Simulation summary

With PW91, we obtain for a sheet of CrNbSe4 (-1.2% biaxial strain in its plane) (remark: doubtful: the cell's symmetry or starting geometry may have kept it from a lower structure) a net moment of 0.4 μB/atom.
With DFT (PBE), we obtain for Ir2TlPb2 in P-3m1 (-1.2% uniaxial strain along [0001]) (remark: doubtful: it includes the strain energy of another functional's geometry) an energy relative to the unstrained cell of 5.641 meV/atom.
With PBE+D3(BJ), we obtain for Ga2AlP2N in P3m1, #156 a volume of 17 Å³/atom.
Calculations on Ni4AlSi3 in Pmc21 with DFT (PBE) yield a net moment of 0.0 μB/atom.
Calculations on NbBSi2 in R3m, #160 with PET-OMat-S (machine-learned potential) (remark: doubtful: it relaxed to a cell whose proportions differ from the given one's by over 8%) yield an energy of formation of 0.1 eV/atom.
Calculations on Sn2CuO3 in Cmm2, #35 with SevenNet-0 (machine-learned potential) yield a bulk modulus of 28 GPa.
Calculations on MgAgCoF6 in P-31c, #163 with PBE+U yield an energy of formation of -2.5 eV/atom.
With DFT-LDA, we obtain for MgGeF4 in Pmn2_1, #31 (remark: doubtful: it includes the strain energy of another functional's geometry) an energy of formation of -2.9 eV/atom.
With SevenNet-0+D3(BJ) (machine-learned potential), we obtain for In4S3Se3 in P2/m (+3% biaxial strain in the (001) plane) an energy relative to the unstrained cell of 12.87 meV/atom and a mean in-plane stress, positive in tension of 2.777 GPa.
Calculations on HfZrMo2O8 in Pmmm with PET-OMat-S (machine-learned potential) yield a lowest optical phonon at the zone centre (negative if imaginary) of 102.2 cm⁻¹.
With DFT (PBEsol), we obtain for ordered Hf0.5Zr0.5NbO4 in Pm, #6 (+1.5% uniaxial strain along [001]) a volume of 11 Å³/atom.
Calculations on NaMn2InSe4 in I-42m, #121 with r2SCAN+rVV10 yield a computed band gap of 2.0 eV.
With DFT (PBE), we obtain for Ga6AlP7 in R3m (+1% uniaxial strain along [11-20]) a hole mass (harmonic mean over directions) of 0.220 m_e, an energy relative to the unstrained cell of 0.770 meV/atom and a uniaxial stress, positive in tension of 1.277 GPa.
Calculations on LiAgS2 in Pnnm (+1.5% uniaxial strain along [001]) with DFT (PBEsol) yield a volume of 18 Å³/atom.
Calculations on anti-rutile Ti2N (+0.5% biaxial strain in the (001) plane) with DFT (PBE) yield a strain normal to the (001) plane of -0.234 %.
With DFT (PBEsol), we obtain for a 2D slab of ordered MoTe1.5S0.5 (+4.8% biaxial strain in its plane) (remark: doubtful) an ionization energy of 4.8 eV.
Calculations on Cs2NaCoF6 in Fm-3m, #225 (-1.5% uniaxial strain along [111]) with r2SCAN meta-GGA (remark: doubtful: the average over energy may be far from the value at the Fermi level itself, and can even change the other way) yield a density of states within about 0.2 eV of the Fermi level of 0.760 states/eV per atom.
Calculations on Rb4HCl3 in P4/mmm, #123 (-0.5% biaxial strain in the (100) plane) with DFT (PBE) yield an energy relative to the unstrained cell of 0.368 meV/atom and a mean in-plane stress, positive in tension of -0.132 GPa.
With PW91, we obtain for GaSb in Pm-3m, #221 a density of states within about 0.2 eV of the Fermi level of 0.520 states/eV per atom.
Calculations on AlF3 in R-3c (on the lattice of FeF3) with DFT-LDA (remark: doubtful: a control may not isolate what it is meant to, or may not be quite as described) yield a computed band gap of 6.7 eV. In experiments on AlF3 (amorphous), the band gap is 11.0 eV (film).
With MACE-MPA-0 (machine-learned potential), we obtain for IrCoAl2 in P4/mmm (-1% uniaxial strain along [110]) a volume of 13 Å³/atom.
Calculations on cubic CaRuO3 in Pm-3m with DFT (PBE) yield a density of states at the Fermi level of 0.386 states/eV per atom, a spin polarisation near the Fermi level of -9.62 %, a shear modulus (Hill average) of 66.68 GPa, a Young's modulus (Hill average) of 176.3 GPa, an elastic constant C11 of 306.8 GPa and an elastic constant C12 of 94.01 GPa.
With DFT (PBE), we obtain for Zr2AlN3 in C2/m, #12 (on the lattice of Zr2VN3) a density of states within about 0.4 eV of the Fermi level of 0.192 states/eV per atom.
With PBE+D3(BJ), we obtain for As in Cmce, #64 a density of states within about 0.2 eV of the Fermi level of 0.077 states/eV per atom, a shear modulus (Hill average) of 21.11 GPa, a Young's modulus (Hill average) of 53.15 GPa and a Poisson's ratio (Hill average) of 0.259. Experiment gives As (R-3m) a Young's modulus of 39.8 GPa.